Compound	Symmetry	Case	Functional	Calculated min. direct gap [eV]
Rb2AgAlCl6	Fm-3m	-	LDA	1.994
Na3LiTe2	P-4m2	-	DD-PBE0	3.504
layered LCO	R-3m, #166	+1.2% uniaxial strain along [1-100]	SCAN+rVV10	2.345
SSe$_{3}$Sr$_{4}$	Cmmm, no. 65	in the Ba$_{4}$SSe$_{3}$ lattice	B3PW91	3.571